Relaxed structures from a DFT study of these cases:
- the reaction Ba* + F* + C2H6(g) → Ba(C2H5)* + HF(g) at a top Ba atom (originally bonded to 7 F) on BaF2(111)
- the reaction Ba(C2H5)* + F* → Ba vacancy + BaF(C2H5)(g) at a top Ba atom (originally bonded to 7 F) on BaF2(111)
- the reaction Ba* + 2 F* → Ba vacancy + BaF2(g) at a top Ba atom (originally bonded to 7 F) on BaF2(111)
- the reaction Ba* + 2 F* + C2H6(g) → Ba vacancy + BaF(C2H5)(g) + HF(g) at a top Ba atom (originally bonded to 7 F) on BaF2(111)
- the etch reaction BaF2(s) + C2H6(g) → BaF(C2H5)(g) + HF(g) of bulk BaF2 (Fm-3m)
- a top Ba atom (originally bonded to 7 F) carrying 1 C2H5 (the surface has 1 F fewer) on BaF2(111)

They can include metastable forms and reference structures, such as a clean host or a free molecule. Learned potentials proposed many of the starting structures, and made any amorphous part.

A slab (27 Ba, 2 C, 53 F and 5 H atoms), relaxed in r2SCAN+rVV10 with the first 18 atoms held:
87
Lattice="13.0726 0 0 6.5363 11.3212 0 0 0 27.5" pbc="T T F"
F 0 -0.001 6
F 4.357 -0.001 6
F 8.715 -0.001 6
F 2.179 3.773 6
F 6.536 3.773 6.001
F 10.894 3.773 6.001
F 4.357 7.547 6.001
F 8.715 7.547 6.001
F 13.072 7.547 6
Ba 4.357 2.515 6.801
Ba 8.715 2.515 6.802
Ba 13.072 2.515 6.801
Ba 6.536 6.289 6.801
Ba 10.893 6.289 6.801
Ba 15.251 6.289 6.801
Ba 8.715 10.063 6.801
Ba 13.072 10.063 6.801
Ba 17.43 10.063 6.801
F 2.178 1.257 7.706
F 6.537 1.257 7.705
F 10.894 1.256 7.709
F 4.356 5.032 7.704
F 8.716 5.031 7.708
F 13.072 5.031 7.708
F 6.535 8.806 7.708
F 10.893 8.805 7.708
F 15.251 8.805 7.708
F 4.357 2.515 9.434
F 8.715 2.516 9.437
F 13.071 2.516 9.436
F 6.538 6.29 9.437
F 10.894 6.289 9.439
F 15.248 6.29 9.438
F 8.714 10.062 9.437
F 13.073 10.061 9.437
F 17.429 10.063 9.439
Ba 2.181 1.259 10.343
Ba 6.538 1.258 10.344
Ba 10.896 1.255 10.35
Ba 4.357 5.031 10.345
Ba 8.715 5.031 10.35
Ba 15.249 8.805 10.348
Ba 13.071 5.032 10.35
Ba 6.535 8.806 10.351
Ba 10.893 8.804 10.352
F 0.001 0.002 11.259
F 4.356 0 11.257
F 8.712 0.001 11.254
F 2.179 3.772 11.255
F 6.538 3.774 11.255
F 10.893 3.766 11.264
F 4.357 7.543 11.254
F 8.71 7.55 11.263
F 13.077 7.55 11.267
F 10.899 1.226 13.002
F 2.176 1.258 12.987
F 6.529 1.263 12.984
F 4.36 5.021 12.982
F 8.717 5.034 12.989
F 13.07 5.032 12.99
F 6.512 8.824 12.998
F 10.895 8.8 12.989
F 15.271 8.818 12.998
Ba 0.018 0.012 13.897
Ba 4.357 0.001 13.894
Ba 8.7 0.006 13.892
Ba 2.18 3.772 13.893
Ba 6.535 3.774 13.894
Ba 10.894 3.771 13.897
Ba 4.357 7.533 13.892
Ba 8.713 7.548 13.899
Ba 13.078 7.551 13.903
F 4.356 2.515 14.694
F 8.713 2.519 14.684
F 13.075 2.516 14.685
F 6.537 6.288 14.685
F 10.894 6.289 14.691
F 15.253 6.276 14.682
F 8.719 10.064 14.684
F 13.06 10.069 14.685
C 17.431 10.061 15.542
H 18.404 9.616 15.844
H 17.541 11.123 15.851
H 16.213 8.369 16.298
H 15.364 9.881 16.316
C 16.364 9.446 16.465
H 16.561 9.545 17.541

A slab (27 Ba, 2 C, 53 F and 5 H atoms), relaxed in r2SCAN+rVV10 with the first 18 atoms held:
87
Lattice="13.0726 0 0 6.5363 11.3212 0 0 0 27.5" pbc="T T F"
F 0 -0.001 6
F 4.357 -0.001 6
F 8.715 -0.001 6
F 2.179 3.773 6
F 6.536 3.773 6.001
F 10.894 3.773 6.001
F 4.357 7.547 6.001
F 8.715 7.547 6.001
F 13.072 7.547 6
Ba 4.357 2.515 6.801
Ba 8.715 2.515 6.802
Ba 13.072 2.515 6.801
Ba 6.536 6.289 6.801
Ba 10.893 6.289 6.801
Ba 15.251 6.289 6.801
Ba 8.715 10.063 6.801
Ba 13.072 10.063 6.801
Ba 17.43 10.063 6.801
F 2.179 1.257 7.704
F 6.536 1.257 7.708
F 10.893 1.258 7.708
F 4.357 5.031 7.708
F 8.715 5.03 7.708
F 13.073 5.031 7.708
F 6.536 8.805 7.705
F 10.894 8.805 7.704
F 15.251 8.804 7.708
F 4.359 2.516 9.436
F 8.715 2.515 9.439
F 13.071 2.515 9.436
F 6.536 6.288 9.436
F 10.893 6.287 9.436
F 15.251 6.289 9.437
F 8.714 10.062 9.433
F 13.074 10.063 9.436
F 17.429 10.063 9.437
Ba 2.179 1.257 10.344
Ba 6.537 1.258 10.35
Ba 4.356 5.033 10.35
Ba 13.072 5.031 10.349
Ba 6.536 8.805 10.343
Ba 10.892 8.806 10.344
Ba 15.251 8.803 10.349
Ba 10.893 1.258 10.351
Ba 8.715 5.03 10.351
F 4.359 0 11.255
F 2.178 3.771 11.253
F 6.53 3.776 11.265
F 10.899 3.776 11.267
F 4.36 7.549 11.257
F 8.714 7.547 11.255
F 13.07 7.548 11.253
F 6.535 11.32 11.255
F 15.251 11.314 11.265
F 2.18 1.25 12.982
F 6.538 1.259 12.989
F 10.891 1.259 12.99
F 4.333 5.05 12.999
F 8.715 5.028 12.99
F 13.094 5.044 12.998
F 6.533 8.803 12.985
F 10.888 8.81 12.982
F 15.255 8.773 13
Ba 4.357 -0.001 13.893
Ba 2.178 3.759 13.891
Ba 6.534 3.775 13.899
Ba 10.9 3.777 13.905
Ba 8.714 7.548 13.892
Ba 4.376 7.558 13.895
Ba 13.059 7.554 13.89
Ba 6.537 11.32 13.892
Ba 15.251 11.319 13.899
F 4.358 2.513 14.682
F 8.715 2.515 14.689
F 13.072 2.503 14.679
F 6.539 6.29 14.682
F 10.883 6.295 14.679
F 8.714 10.062 14.689
F 13.071 10.065 14.682
F 17.432 10.064 14.682
C 15.256 6.29 15.552
H 16.228 5.85 15.862
H 15.36 7.352 15.862
H 14.05 4.593 16.311
H 13.183 6.095 16.313
C 14.187 5.673 16.472
H 14.375 5.78 17.548

A slab (27 Ba, 2 C, 53 F and 5 H atoms), relaxed in r2SCAN+rVV10 with the first 18 atoms held:
87
Lattice="13.0726 0 0 6.5363 11.3212 0 0 0 27.5" pbc="T T F"
F 0 -0.001 6
F 4.357 -0.001 6
F 8.715 -0.001 6
F 2.179 3.773 6
F 6.536 3.773 6.001
F 10.894 3.773 6.001
F 4.357 7.547 6.001
F 8.715 7.547 6.001
F 13.072 7.547 6
Ba 4.357 2.515 6.801
Ba 8.715 2.515 6.802
Ba 13.072 2.515 6.801
Ba 6.536 6.289 6.801
Ba 10.893 6.289 6.801
Ba 15.251 6.289 6.801
Ba 8.715 10.063 6.801
Ba 13.072 10.063 6.801
Ba 17.43 10.063 6.801
F 2.178 1.257 7.705
F 6.536 1.257 7.704
F 10.894 1.257 7.708
F 4.357 5.031 7.704
F 8.715 5.031 7.707
F 13.072 5.031 7.708
F 6.536 8.805 7.708
F 10.894 8.804 7.708
F 15.251 8.805 7.708
F 4.357 2.515 9.434
F 8.716 2.516 9.437
F 13.071 2.516 9.437
F 6.537 6.29 9.437
F 10.894 6.289 9.44
F 15.249 6.289 9.436
F 8.715 10.061 9.437
F 13.072 10.061 9.436
F 17.43 10.063 9.437
Ba 2.179 1.257 10.344
Ba 6.535 1.258 10.344
Ba 10.894 1.256 10.35
Ba 4.357 5.031 10.344
Ba 8.715 5.031 10.35
Ba 6.535 8.806 10.35
Ba 15.251 8.805 10.348
Ba 13.072 5.032 10.351
Ba 10.894 8.804 10.351
F 0.002 0.001 11.258
F 4.356 -0.001 11.255
F 8.713 0 11.253
F 2.178 3.772 11.256
F 6.537 3.774 11.255
F 10.893 3.767 11.265
F 4.357 7.545 11.254
F 8.709 7.55 11.264
F 13.078 7.55 11.267
F 10.897 1.226 12.999
F 2.176 1.256 12.985
F 6.53 1.262 12.981
F 4.358 5.024 12.982
F 8.717 5.033 12.989
F 13.07 5.033 12.99
F 6.511 8.823 13
F 10.893 8.802 12.989
F 15.274 8.818 12.998
Ba 0.018 0.01 13.897
Ba 4.357 0.001 13.892
Ba 8.702 0.007 13.89
Ba 2.179 3.772 13.892
Ba 6.536 3.772 13.893
Ba 10.894 3.772 13.898
Ba 4.357 7.53 13.89
Ba 8.713 7.548 13.898
Ba 13.079 7.552 13.905
F 4.356 2.515 14.689
F 8.714 2.518 14.681
F 13.075 2.517 14.682
F 6.537 6.286 14.682
F 10.894 6.29 14.69
F 15.251 6.277 14.681
F 8.718 10.064 14.682
F 13.061 10.068 14.679
C 17.43 10.072 15.552
H 18.402 9.639 15.87
H 17.527 11.138 15.852
H 16.246 8.371 16.334
H 15.351 9.857 16.291
C 16.36 9.457 16.473
H 16.532 9.592 17.549

A slab (27 Ba, 2 C, 53 F and 5 H atoms), relaxed in r2SCAN+rVV10 with the first 18 atoms held:
87
Lattice="13.0726 0 0 6.5363 11.3212 0 0 0 27.5" pbc="T T F"
F 0 -0.001 6
F 4.357 -0.001 6
F 8.715 -0.001 6
F 2.179 3.773 6
F 6.536 3.773 6.001
F 10.894 3.773 6.001
F 4.357 7.547 6.001
F 8.715 7.547 6.001
F 13.072 7.547 6
Ba 4.357 2.515 6.801
Ba 8.715 2.515 6.802
Ba 13.072 2.515 6.801
Ba 6.536 6.289 6.801
Ba 10.893 6.289 6.801
Ba 15.251 6.289 6.801
Ba 8.715 10.063 6.801
Ba 13.072 10.063 6.801
Ba 17.43 10.063 6.801
F 2.178 1.257 7.705
F 6.536 1.257 7.704
F 10.894 1.257 7.708
F 4.357 5.031 7.705
F 8.715 5.031 7.708
F 13.072 5.031 7.708
F 6.536 8.805 7.709
F 10.893 8.804 7.708
F 15.251 8.805 7.708
F 4.357 2.515 9.434
F 8.716 2.516 9.437
F 13.071 2.516 9.437
F 6.537 6.29 9.436
F 10.894 6.289 9.44
F 15.25 6.289 9.437
F 8.714 10.061 9.437
F 13.072 10.061 9.437
F 17.43 10.063 9.437
Ba 2.179 1.257 10.343
Ba 6.535 1.258 10.344
Ba 10.894 1.255 10.35
Ba 4.357 5.03 10.344
Ba 6.535 8.806 10.349
Ba 15.251 8.805 10.349
Ba 8.715 5.031 10.35
Ba 13.072 5.032 10.351
Ba 10.894 8.804 10.351
F 0.003 0.001 11.257
F 4.356 -0.001 11.255
F 8.713 0 11.252
F 2.178 3.772 11.255
F 6.537 3.774 11.255
F 10.893 3.766 11.265
F 4.357 7.545 11.255
F 13.078 7.55 11.267
F 8.708 7.55 11.265
F 10.898 1.227 12.998
F 2.176 1.256 12.985
F 6.53 1.262 12.981
F 4.358 5.024 12.982
F 8.717 5.032 12.989
F 13.07 5.032 12.99
F 6.509 8.825 13.002
F 10.894 8.802 12.989
F 15.273 8.816 12.999
Ba 0.02 0.011 13.895
Ba 4.358 0 13.892
Ba 8.702 0.006 13.891
Ba 2.179 3.772 13.891
Ba 6.536 3.773 13.893
Ba 10.894 3.771 13.899
Ba 4.356 7.53 13.891
Ba 8.713 7.548 13.899
Ba 13.078 7.55 13.904
F 4.356 2.515 14.688
F 8.713 2.517 14.683
F 13.075 2.517 14.682
F 6.537 6.286 14.681
F 10.893 6.289 14.69
F 15.25 6.275 14.681
F 8.718 10.064 14.68
F 13.062 10.069 14.68
C 17.431 10.061 15.55
H 18.398 9.595 15.837
H 17.56 11.114 15.881
H 16.177 8.38 16.272
H 15.371 9.914 16.349
C 16.36 9.447 16.47
H 16.573 9.507 17.546

A molecule (1 Ba, 2 C, 1 F and 5 H atoms), relaxed in r2SCAN+rVV10:
9
pbc="F F F"
Ba 1.719 -0.122 -1.33
F 2.115 -2.28 -1.46
C -0.731 0.339 -0.548
C -0.233 0.29 0.892
H -1.139 1.333 -0.777
H -1.536 -0.386 -0.693
H 0.733 0.829 1.039
H -0.045 -0.74 1.22
H -0.883 0.737 1.656

A molecule (1 Ba, 2 C, 1 F and 5 H atoms), relaxed in r2SCAN+rVV10:
9
pbc="F F F"
Ba 1.627 1.296 0.621
F 0.882 2.25 2.455
C -0.339 0.374 -0.833
C -0.211 -0.942 -0.074
H -0.141 0.217 -1.901
H -1.358 0.761 -0.743
H 0.845 -1.286 0.021
H -0.72 -1.815 -0.502
H -0.585 -0.855 0.956
